Relaxed structures from a DFT study of a Si vacancy near the interface of HfSiO4 on Si(001)

They can include metastable forms and reference structures, such as a clean host or a free molecule. Learned potentials proposed many of the starting structures, and made any amorphous part.

A periodic cell (H4Hf19O88Si122, charge -2), relaxed in HSE06:
233
Lattice="10.8885 0 0 0 10.8885 0 -1.2979 0.0441 32.6726" pbc="T T T"
O 1.238 3.918 0.117
O 3.621 6.804 0.107
O 9.288 1.406 0.178
Si 0.279 5.2 0.498
Si 4.848 5.755 0.46
Si 5.646 10.224 0.475
Si 10.382 0.319 0.732
Si 8.144 2.476 0.659
Si 2.569 7.908 0.744
Si 7.454 8.637 0.677
Si 2.314 2.869 0.797
Si 6.516 1.217 1.793
Si 9.361 4.156 1.77
Si 6.477 6.848 1.832
Si 3.88 4.138 1.944
Si 3.867 9.505 1.885
Si 9.216 9.554 1.933
Si 1.076 1.389 2.085
Si 1.133 6.711 2.091
Si 7.926 5.467 3.127
Si 5.232 2.667 3.185
Si 7.883 0.012 3.323
Si 10.615 2.823 3.332
Si 5.149 8.129 3.319
Si 10.593 8.155 3.265
Si 2.505 10.864 3.272
Si 2.54 5.418 3.422
Si 6.607 4.06 4.538
Si 3.852 1.364 4.616
Si 9.26 1.404 4.649
Si 9.233 6.793 4.606
Si 1.121 9.503 4.615
Si 1.122 4.083 4.724
Si 3.852 6.809 4.748
Si 6.532 9.511 4.66
Si -0.236 0.007 5.962
Si 2.494 2.693 6.019
Si 7.917 2.746 6.009
Si 5.266 5.407 5.976
Si 10.622 5.47 6.008
Si 7.903 8.144 5.999
Si 2.456 8.18 6.047
Si 5.186 10.892 6.01
Si 3.89 4.064 7.338
Si 9.294 9.515 7.322
Si 1.126 1.333 7.368
Si 6.567 1.359 7.363
Si 9.28 4.101 7.382
Si 1.09 6.813 7.39
Si 6.577 6.776 7.388
Si 3.835 9.537 7.4
Si -0.234 2.719 8.709
Si 5.225 2.72 8.733
Si 2.536 5.456 8.673
Si -0.276 8.173 8.743
Si 5.214 8.154 8.741
Si 7.929 10.849 8.695
Si 7.932 5.442 8.778
Si 2.472 10.888 8.764
Si 9.269 1.338 10.041
Si 1.179 4.102 10.01
Si 3.881 1.359 10.091
Si 6.559 4.083 10.136
Si 3.839 6.812 10.111
Si 1.111 9.496 10.1
Si 6.574 9.52 10.118
Si 9.239 6.846 10.153
Si -0.153 5.486 11.349
Si 7.909 2.648 11.439
Si 2.534 2.763 11.396
Si -0.27 10.869 11.404
Si 5.207 5.469 11.506
Si 2.551 8.227 11.481
Si 5.167 10.827 11.474
Si 7.848 8.159 11.599
Si 1.239 1.28 12.639
Si 9.48 3.97 12.579
Si 3.869 4.092 12.848
Si 1.17 6.822 12.784
Si 6.538 1.287 12.853
Si 4.127 9.268 12.912
Si 9.269 9.569 12.855
Si 6.562 6.681 13.022
Si -0.086 2.652 13.935
Si 8.147 5.252 13.928
Si 2.667 10.832 13.906
Si -0.197 8.193 14.126
Si 5.24 2.735 14.214
Si 2.502 5.473 14.193
Si 7.873 10.843 14.288
Si 9.329 1.489 15.281
Si 9.2 6.841 15.335
Si 1.25 9.65 15.325
Si 1.114 4.02 15.379
Si 6.677 4.187 15.434
Si 5.916 6.469 15.4
Si 3.767 1.334 15.469
Si 3.664 6.593 15.932
Si 7.181 10.028 16.404
Si -0.435 5.321 16.521
Si -0.068 0.24 16.562
Si 7.434 7.722 16.686
Si 2.104 2.444 16.838
Si 8.358 3.072 16.752
Si 2.77 8.606 16.792
Si 5.03 10.795 16.848
H 3.547 5.671 17.108
O 9.411 4.258 17.211
O 0.968 1.301 17.367
O 0.372 6.186 17.645
O 3.895 9.667 17.57
H 10.151 10.312 17.598
O 5.204 0.977 18.118
O 8.166 2.203 18.097
O 2.019 8.334 18.249
O 2.414 2.999 18.341
O 7.54 7.342 18.324
Hf 0.545 7.227 19.238
Si 4.692 1.068 19.614
O 3.068 0.683 19.674
O 9.834 8.597 19.698
O -0.392 0.5 19.805
Hf 3.127 9.455 19.789
Hf 8.773 1.794 19.91
Hf 1.467 2.138 19.886
O 9.758 5.928 19.94
O -0.189 3.29 20.072
O 4.097 7.787 20.064
O 4.261 5.099 20.22
Hf 8.155 7.297 20.189
O 7.459 0.446 20.274
O 5.009 2.492 20.284
O 1.886 6.328 20.291
O 1.196 9.267 20.311
Si -0.308 9.88 20.443
O 5.143 10.586 20.434
O 8.275 3.701 20.48
Si 9.682 4.439 20.664
Si 3.454 6.43 20.694
Si 4.14 3.681 20.99
O 2.604 3.227 21.055
O 7.504 8.987 21.137
Si 6.571 10.386 21.358
O 7.002 6.26 21.59
O 1.315 0.994 21.875
O 3.12 9.8 22.041
O -0.714 9.945 22.007
O 9.264 1.707 22.111
O 9.994 4.787 22.225
O 3.563 6.631 22.277
O 9.239 7.389 22.281
O 4.807 3.956 22.482
O 5.697 9.255 22.548
O 6.879 0.528 22.624
Si 2.603 0.334 22.678
O 3.768 1.392 22.922
Si 7.939 1.661 23.101
Si 9.631 6.072 23.146
Hf 7.309 8.024 23.079
Hf 6.499 5.091 23.244
Hf -0.249 0.423 23.253
Hf 4.08 8.244 23.273
O 7.163 3.06 23.353
O 5.711 6.979 23.822
O 8.222 5.867 23.965
O 2.041 8.006 24.009
O 1.79 0.031 24.066
Hf 4.613 2.692 24.15
O -0.011 6.229 24.146
O 8.831 0.994 24.336
O 7.839 9.093 24.608
Si 1.291 6.834 24.86
O -0.281 10.043 24.915
O 5.647 1.278 25.013
O 5.627 4.418 25.157
O 2.376 5.676 25.214
O 3.922 9.207 25.172
O 3.057 3.152 25.299
Hf 1.687 9.456 25.665
Hf 8.812 10.296 25.747
Si 2.534 4.395 26.189
O 0.911 7.705 26.17
Si 5.881 1.085 26.571
Si 4.476 9.267 26.698
O 7.412 0.645 26.915
O 1.09 4.234 26.936
O 9.802 1.164 26.959
O 5.607 8.163 27.067
O 5.022 10.729 27.083
Hf 5.71 4.422 27.17
O 1.192 10.654 27.167
O 5.626 2.493 27.287
O 3.594 4.623 27.431
O 8.967 9.177 27.391
O 3.133 9.1 27.557
O 7.628 4.702 27.726
Si 0.187 0.76 27.81
O 1.106 1.99 28.416
O 5.192 6.123 28.646
Si 5.785 7.638 28.614
Hf 8.395 1.062 28.661
Hf 0.597 4.075 28.775
O 9.566 3.189 28.874
Si 8.474 8.873 28.887
Si 8.641 4.573 28.974
O 7.373 7.672 28.967
O 3.511 0.822 29.095
O -0.927 5.582 29.065
O -0.595 0.262 29.174
O 7.844 10.239 29.47
Si 2.282 1.672 29.596
O 5.245 3.781 29.585
O 4.903 8.537 29.602
Hf 3.689 5.017 29.712
O 1.611 5.692 29.651
Hf 3.351 9.754 29.692
O 7.178 2.055 29.774
O -1.093 8.473 29.815
O 2.396 3.288 29.887
O 1.611 8.771 29.943
O 7.724 4.527 30.318
Si 6.559 3.371 30.439
Hf 0.167 6.984 30.419
O 1.547 0.662 30.634
Hf 0.18 10.076 30.751
O 3.97 5.37 31.601
O 3.862 10.237 31.594
O -0.929 6.057 31.751
O 6.164 3.158 31.981
H 6.588 8.277 31.983
O 0.42 8.389 32.067
O -1.029 10.748 32.084
H 1.718 2.219 32.37

A periodic cell (H8Hf38O176Si245), relaxed in HSE06:
467
Lattice="10.8885 10.8885 0 -10.8885 10.8885 0 -1.2979 0.0441 32.6726" pbc="T T T"
O 1.167 3.9 0.099
O 3.577 6.784 0.1
O 1.17 14.796 0.081
O 3.574 17.672 0.095
O -1.66 12.278 0.155
O 9.228 12.278 0.156
Si 0.231 5.199 0.472
Si 4.81 5.743 0.451
Si -5.278 10.215 0.469
Si 5.616 10.217 0.458
Si 0.227 16.087 0.465
Si 4.805 16.63 0.45
Si -3.487 8.616 0.647
Si 7.407 8.619 0.639
Si -2.795 13.357 0.632
Si 8.093 13.356 0.634
Si 2.538 7.899 0.737
Si -0.554 11.201 0.702
Si 10.334 11.2 0.701
Si 2.249 13.743 0.75
Si 2.533 18.785 0.732
Si 2.248 2.85 0.766
Si -1.583 4.147 1.738
Si -1.579 15.038 1.733
Si -4.465 6.833 1.807
Si 6.431 6.841 1.806
Si -4.416 12.096 1.766
Si 6.472 12.095 1.766
Si 3.825 4.113 1.904
Si -7.063 9.486 1.867
Si -1.721 9.536 1.886
Si 3.835 9.495 1.863
Si 9.169 9.536 1.887
Si 3.823 14.999 1.897
Si 1.016 1.374 2.062
Si 1.088 6.698 2.067
Si 1.022 12.27 2.053
Si 1.086 17.583 2.062
Si -3.031 5.444 3.096
Si 5.169 13.531 3.147
Si -3.02 16.339 3.093
Si -0.357 8.137 3.225
Si -8.447 10.835 3.238
Si 2.449 10.848 3.232
Si -5.717 13.53 3.15
Si -0.355 19.023 3.224
Si -0.341 2.806 3.297
Si -5.797 8.095 3.29
Si 5.107 8.114 3.29
Si -3.054 10.877 3.28
Si 7.835 10.877 3.281
Si -0.329 13.704 3.291
Si 2.486 5.388 3.386
Si 2.486 16.274 3.375
Si -4.342 14.928 4.489
Si 6.532 14.924 4.498
Si -1.726 6.775 4.558
Si -4.416 9.48 4.6
Si 1.059 9.487 4.562
Si 6.484 9.495 4.62
Si -7.102 12.224 4.568
Si 3.788 12.234 4.574
Si -1.681 12.277 4.593
Si 9.196 12.268 4.608
Si -1.716 17.665 4.564
Si 1.055 20.361 4.575
Si 1.056 4.059 4.677
Si 3.802 6.785 4.696
Si 1.068 14.956 4.678
Si 3.789 17.656 4.707
Si -0.346 5.442 5.946
Si -3.061 8.121 5.95
Si -5.77 10.846 5.939
Si -0.295 10.883 5.908
Si 10.581 10.863 5.918
Si -3.028 13.613 5.946
Si -5.69 16.266 5.929
Si 7.844 8.124 5.961
Si 2.397 8.156 5.975
Si 5.124 10.871 5.956
Si -8.473 13.543 5.965
Si 2.427 13.562 5.975
Si 7.84 13.606 5.957
Si -0.325 16.339 5.953
Si 5.181 16.251 5.952
Si 2.386 19.024 5.994
Si -1.672 9.51 7.246
Si -1.683 4.066 7.317
Si -4.395 6.749 7.327
Si 1.021 6.79 7.291
Si -7.127 9.497 7.327
Si 3.765 9.517 7.325
Si -9.842 12.187 7.318
Si -4.382 12.201 7.256
Si 1.058 12.212 7.318
Si 6.486 12.229 7.31
Si -7.087 14.921 7.267
Si 3.796 14.916 7.328
Si -1.651 14.958 7.313
Si -4.376 17.635 7.327
Si 1.015 17.675 7.344
Si -1.666 20.385 7.291
Si 2.409 5.405 8.589
Si -0.339 8.159 8.619
Si 7.848 10.845 8.647
Si -3.016 10.856 8.629
Si -5.741 13.534 8.597
Si -0.324 2.678 8.656
Si -3.039 5.408 8.695
Si -5.76 8.125 8.682
Si 5.125 8.121 8.661
Si -8.5 10.828 8.692
Si 2.413 10.874 8.691
Si -0.296 13.586 8.677
Si 5.144 13.558 8.707
Si -3.001 16.294 8.688
Si 2.412 16.301 8.656
Si -0.345 19.033 8.702
Si -4.361 14.85 9.943
Si 1.075 4.047 9.963
Si 3.739 6.747 9.98
Si -7.149 6.778 10.04
Si -1.675 6.807 9.994
Si -4.351 9.488 10.011
Si 1.009 9.505 9.973
Si 6.5 9.478 10.025
Si -7.081 12.193 9.968
Si -1.672 12.21 10.014
Si 9.178 12.211 10.015
Si 1.078 14.946 10.041
Si -4.404 4.052 10.064
Si 3.8 12.19 10.08
Si -1.697 17.678 10.085
Si 1.015 20.372 10.071
Si -5.759 16.181 11.217
Si -0.303 5.425 11.284
Si 2.341 8.133 11.302
Si -5.724 10.852 11.343
Si -8.438 13.553 11.287
Si -3.065 2.657 11.412
Si -5.766 5.447 11.401
Si -8.509 8.122 11.434
Si -2.992 8.148 11.41
Si -11.277 10.844 11.393
Si 5.144 10.774 11.444
Si -0.308 10.856 11.367
Si -3.049 13.532 11.392
Si 2.486 13.619 11.403
Si -0.297 16.315 11.397
Si -3.115 18.999 11.462
Si -1.645 4.083 12.632
Si -9.82 12.227 12.603
Si -4.398 6.806 12.745
Si 1.031 6.753 12.675
Si 3.749 9.34 12.735
Si -7.079 9.509 12.696
Si 1.125 12.2 12.653
Si -7.054 14.867 12.651
Si -1.687 14.94 12.692
Si -4.532 17.5 12.67
Si -1.621 9.505 12.793
Si -4.403 12.16 12.787
Si 6.43 12.214 12.82
Si 3.811 14.999 12.825
Si 1.017 17.66 12.835
Si -1.755 20.396 12.818
Si -0.123 2.847 13.902
Si 2.673 5.584 13.882
Si 4.47 7.345 13.895
Si -0.238 13.583 13.931
Si -3.011 5.399 14.012
Si -8.472 10.889 13.967
Si 2.497 10.858 14.025
Si -0.239 8.123 14.14
Si -5.728 8.215 14.124
Si -5.752 13.545 14.147
Si -3.135 16.223 14.054
Si -3.038 10.805 14.176
Si 7.816 10.921 14.203
Si 5.164 13.651 14.231
Si 2.443 16.35 14.208
Si -0.397 19.031 14.174
Si -1.528 1.504 15.204
Si 1.256 4.21 15.329
Si -1.552 12.23 15.28
Si -1.772 6.824 15.396
Si 1.299 9.443 15.426
Si -9.773 9.54 15.364
Si -7.232 12.239 15.448
Si 0.995 14.939 15.408
Si -1.955 17.716 15.421
Si -7.033 6.856 15.543
Si 3.675 12.313 15.492
Si -4.321 14.809 15.547
Si -4.235 4.08 15.556
Si -4.374 9.465 15.663
Si 5.149 7.964 15.982
Si 6.665 9.864 16.043
H -5.176 15.68 16.411
Si -0.391 5.361 16.518
Si -11.009 11.129 16.522
Si -0.066 10.966 16.556
Si -0.598 16.202 16.56
Si -5.238 5.871 16.694
Si -2.433 2.997 16.751
Si -8.169 8.532 16.791
Si -6.003 10.784 16.794
Si -8.839 13.39 16.812
Si -2.528 13.765 16.767
Si -3.532 7.54 16.875
Si 3.094 8.732 16.942
Si 1.965 13.336 16.867
Si -3.575 18.689 16.946
Si 4.943 11.094 17.019
O -1.354 4.184 17.144
O 0.919 12.102 17.246
O -9.984 12.24 17.216
O -1.577 15.049 17.191
O -7.074 9.658 17.494
O 0.364 6.268 17.633
H -0.819 10.253 17.618
H -0.886 21.322 17.582
O 0.207 17.092 17.651
O 3.836 10.03 17.809
O -2.6 2.108 18.075
H -5.61 5.495 18.08
O -5.541 11.705 18.077
O -2.673 12.904 18.108
O -8.853 8.225 18.24
O 2.355 8.159 18.278
O 5.301 12.104 18.253
O -8.513 13.883 18.318
O 2.281 13.848 18.368
O -3.203 7.554 18.482
O -3.368 18.321 18.514
Hf 0.699 7.261 19.248
Hf 0.554 18.087 19.271
O -7.723 11.581 19.602
Si -6.087 11.926 19.579
O -1.001 19.489 19.74
O -0.907 8.605 19.761
O -11.196 11.385 19.805
O -0.302 11.412 19.838
O 3.166 11.698 19.846
Si 4.775 12.071 19.77
Hf -2.019 1.79 19.947
Hf -7.716 9.473 19.867
O -0.993 5.954 19.997
O -6.751 7.798 20.023
Hf 3.295 9.534 19.956
Hf -2.048 12.653 19.971
Hf -9.326 13.059 19.976
O -1.098 16.814 20.027
Hf 1.532 13.099 20.085
O -0.071 3.316 20.157
O 1.33 9.33 20.199
O -5.781 13.387 20.174
O -0.139 14.209 20.183
O 1.992 6.333 20.331
O 4.206 7.837 20.263
O -9.639 9.251 20.302
O -3.377 11.32 20.308
O 7.552 11.333 20.314
O -6.509 16.017 20.252
O 4.36 16.03 20.291
O 1.941 17.186 20.264
O -2.509 3.717 20.413
Hf -2.579 7.336 20.354
Hf -2.669 18.197 20.376
Si -0.177 9.908 20.471
O -5.681 10.589 20.462
O 5.237 10.647 20.494
O 5.126 13.466 20.459
O -2.583 14.564 20.462
Si -0.246 20.774 20.47
Si -1.122 4.462 20.707
Si -1.204 15.324 20.745
Si 3.497 17.347 20.7
Si 3.549 6.43 20.787
Si -6.593 14.571 20.977
O -8.135 14.129 21.062
Si 4.232 14.654 21.124
O 2.685 14.231 21.156
O -3.273 9.029 21.257
O 7.594 9.025 21.259
Si -4.261 10.403 21.432
Si 6.66 10.42 21.446
O -3.782 6.275 21.668
O -3.833 17.153 21.68
O -9.492 11.896 21.869
O -7.724 9.81 22.03
O -0.524 9.937 22.04
O 1.381 11.945 21.96
O -0.625 20.848 22.033
O -1.539 1.722 22.106
O 3.167 9.857 22.099
O -1.557 12.569 22.124
O -0.915 4.794 22.288
O -7.316 6.7 22.273
O -1.567 7.422 22.349
O -0.961 15.666 22.316
O 3.614 6.566 22.377
O -1.602 18.296 22.355
O -5.94 14.793 22.478
O -5.143 9.287 22.585
O 5.75 9.297 22.611
O 4.859 14.927 22.617
Si -8.222 11.231 22.696
O -3.971 11.49 22.656
O 6.951 11.495 22.666
Si 2.668 11.278 22.766
O -7.057 12.283 22.914
O 3.823 12.345 22.97
Si -2.867 12.582 23.139
Si 8.041 12.611 23.123
Si -1.205 6.094 23.217
Hf -3.53 8.046 23.168
Si -1.234 16.977 23.234
Hf -3.542 18.945 23.204
Hf 4.138 8.233 23.321
Hf -6.75 8.254 23.327
Hf -11.066 11.325 23.293
Hf -0.181 11.31 23.328
O -3.55 3.155 23.357
Hf -4.297 5.098 23.353
O -3.54 14.025 23.398
Hf -4.322 15.964 23.353
O -5.15 7.007 23.867
O 5.747 7.012 23.9
O -8.794 8.027 24.047
O 2.098 8.028 24.038
O -2.607 5.966 24.065
O -9.042 10.935 24.075
O 1.85 10.961 24.142
O -2.636 16.843 24.076
O 0.068 6.222 24.175
Hf -6.307 13.604 24.187
O 0.051 17.117 24.174
Hf 4.587 13.648 24.263
O -1.958 1.052 24.35
O -1.983 11.899 24.362
O -3.035 9.157 24.656
O 7.856 9.186 24.668
Si 1.356 6.851 24.89
Si 1.338 17.747 24.896
O -0.231 20.962 24.94
O -0.233 10.044 24.956
O -5.229 12.222 25.023
O 5.688 12.236 25.027
O -5.222 4.433 25.211
O 2.441 5.694 25.24
O 3.983 9.233 25.169
O -6.918 9.254 25.18
O -5.262 15.305 25.169
O -7.866 14.041 25.318
O 2.421 16.59 25.252
O 3.015 14.052 25.374
Hf -9.15 9.473 25.713
Hf 1.748 9.462 25.734
Hf -2.026 10.329 25.803
Hf 8.872 10.37 25.799
Si 2.53 4.408 26.214
O 0.966 7.71 26.202
Si 2.517 15.319 26.246
O 0.94 18.618 26.198
Si -4.981 12.006 26.58
Si 5.914 12.014 26.586
Si -6.372 9.3 26.709
Si 4.533 9.291 26.694
O 1.079 4.272 26.944
O -3.45 11.572 26.917
O 7.451 11.61 26.928
O -1.054 1.2 26.975
O -1.065 12.067 26.974
O 1.064 15.182 26.967
O -5.257 8.188 27.081
O 5.636 8.17 27.071
O 5.082 10.745 27.079
O -5.835 10.76 27.093
O 1.185 10.633 27.238
O -9.685 10.665 27.206
Hf -5.177 15.331 27.219
Hf -5.172 4.447 27.252
O -5.247 13.405 27.303
O 5.6 13.406 27.307
O -1.91 9.186 27.418
O -1.912 20.106 27.41
O -7.739 9.132 27.536
O 3.162 9.14 27.522
O -7.298 15.507 27.455
O 3.582 15.537 27.478
O -3.263 15.615 27.749
O -3.255 4.714 27.77
Si -10.679 11.678 27.836
Si 0.196 11.666 27.843
O -9.758 12.911 28.421
O 1.121 12.905 28.413
Si -5.101 7.671 28.635
Si 5.79 7.663 28.626
O -5.705 6.162 28.667
Hf -2.492 11.984 28.683
Hf 8.412 11.995 28.692
O -5.702 17.041 28.655
Hf 0.601 4.097 28.787
Hf 0.587 14.979 28.805
O -1.315 3.205 28.914
Si -2.418 8.897 28.913
O -1.332 14.094 28.897
Si -2.418 19.798 28.904
Si -2.239 4.591 29.017
O -3.517 7.695 29.001
Si -2.252 15.482 29
O -3.514 18.593 28.989
O -0.923 5.602 29.081
O -7.352 11.742 29.097
O 3.535 11.736 29.077
O -0.933 16.489 29.08
O -11.472 11.19 29.194
O -0.601 11.197 29.206
O -3.048 10.269 29.479
O 7.847 10.279 29.482
O -5.992 8.582 29.601
O 4.892 8.572 29.589
Si -8.584 12.587 29.602
Si 2.305 12.581 29.586
O -5.638 14.706 29.556
O 5.257 14.718 29.561
Hf 3.678 5.045 29.714
O 1.614 5.714 29.652
Hf -7.551 9.787 29.689
Hf 3.337 9.784 29.681
Hf 3.669 15.935 29.718
O 1.603 16.597 29.669
O -1.094 8.501 29.832
O -3.725 12.963 29.785
O 7.167 12.973 29.78
O -1.093 19.394 29.82
O -9.284 8.782 29.939
O 1.606 8.775 29.936
O -8.486 14.2 29.909
O 2.403 14.192 29.901
O -3.173 15.431 30.341
Si -4.342 3.399 30.443
O -3.161 4.544 30.359
Hf 0.166 7.004 30.417
Si -4.346 14.281 30.437
Hf 0.153 17.894 30.416
O 1.576 11.543 30.606
O -9.318 11.553 30.62
Hf -10.702 10.092 30.75
Hf 0.186 10.089 30.75
O 3.964 5.372 31.606
O -7.061 10.243 31.595
O 3.837 10.245 31.583
O 3.962 16.256 31.608
O -0.944 6.074 31.744
O -0.962 16.968 31.74
H 6.532 8.257 31.945
H -4.368 8.254 31.951
O -4.778 14.055 31.968
O 6.108 14.053 31.97
O 0.406 8.406 32.067
O -11.935 10.764 32.068
O -1.043 10.762 32.071
O 0.397 19.291 32.064
H -9.251 13.08 32.338
H 1.638 13.086 32.321
